Cu3V2O8 [P21/c], F substituting for O (site 1 of 4), 1 in 16 by PBEsol (remark: not the ground state; doubtful: two programs disagree under PBEsol) -> spin polarization near the Fermi level -43.06 %, net magnetic moment of the simulation cell (spin only) 4.928 μB
Os2PbSnBa2O12 [C2] by PBEsol (remark: doubtful: two programs disagree under PBEsol) -> spin polarization near the Fermi level 29.97 %, maximum atom-resolved spin moment 0.699 μB
GaCr4AuS8 [F-43m], Cd incorporated on the Au sublattice, 1 in 4 by r2SCAN (remark: not the ground state; doubtful) -> spin polarization near the Fermi level 33.57 %
cubic perovskite strontium ferrate(IV) [Pm-3m], Zr incorporated on the Sr sublattice, 12.5% Zr by r2SCAN (remark: doubtful) -> spin polarization near the Fermi level 8.98 %
IrFe5 (010) [Cmmm], 8.6 Å film by HSE06 (remark: doubtful) -> spin polarization near the Fermi level -25.33 %
SrAuBi2, (100) film, about 7 Å thick (on the ordered crystal's own axes), with Eu for the outermost Sr by PBEsol -> spin polarization near the Fermi level 16.49 %, maximum atom-resolved spin moment 6.817 μB
Rh7Ta [Fm-3m], Fe incorporated on the Rh sublattice (next to 12 Rh), 1 in 28 by HSE06 (remark: doubtful: the result may have an error that comes from the set-up or the analysis) -> spin polarization near the Fermi level 12.41 %, net magnetic moment of the simulation cell (spin only) 1.721 μB
LiTi3Co8Si4 [Pm-3m] by r2SCAN -> spin polarization near the Fermi level 74.08 %, maximum atom-resolved spin moment 0.802 μB
Sn6Ru4Gd [I-42m], Sb incorporated on the Sn sublattice (site 1 of 2), 16.7% Sb by PBEsol -> spin polarization near the Fermi level -17.48 %, net magnetic moment of the simulation cell (spin only) 6.997 μB, maximum atom-resolved spin moment 6.978 μB
In4Eu, slab cut parallel to the (110) plane, about 9 Å thick, with Sn for the outermost In by r2SCAN -> spin polarization near the Fermi level 26.09 %, maximum atom-resolved spin moment 6.997 μB
face-centered cubic nickel, substitutional W dopant, 1 in 27 by PBEsol -> spin polarization near the Fermi level -48.19 %, maximum atom-resolved spin moment 0.615 μB
Au3Pd12Mn [P4/mmm] by r2SCAN+rVV10 (remark: doubtful) -> spin polarization near the Fermi level -12.32 %
ZnPd2Fe, slab cut parallel to the (110) plane, about 8 Å thick, with Ag for the outermost Zn by vdW-DF-cx (remark: doubtful) -> spin polarization near the Fermi level -48.88 %
alpha-Sn [Fd-3m], Fe substituting for Sn, 3.12% Fe by HSEsol (remark: doubtful) -> spin polarization near the Fermi level 36.19 %, net magnetic moment of the simulation cell (spin only) 4.846 μB
Pd5V (100) [Cmmm], 7.7 Å film by r2SCAN -> spin polarization near the Fermi level 53.08 %, maximum atom-resolved spin moment 1.842 μB
Au4Ni3 [I4/mmm], Ga incorporated on the Au sublattice (13-fold site), 1 in 20 by r2SCAN+rVV10 (remark: doubtful) -> spin polarization near the Fermi level -3.46 %